{"formula": "a-InGaZnO4", "case": "O atom (bonded to 1 In, 1 Ga and 2 Zn; 3.36 Å from the defect) at an O vacancy (charge +2; the missing O was bonded to 1 In, 1 Ga and 1 Zn; nearest metals Ga at 2.1 Å, Zn at 2.1 Å, In at 2.5 Å, Ga at 3.0 Å and Zn at 3.4 Å)", "xc": "LAK on r2SCAN geometries", "remark": "such values missed their lab check; a learned potential made the glass", "quadrupole coupling C_Q of ¹⁷O [MHz]": -2.41}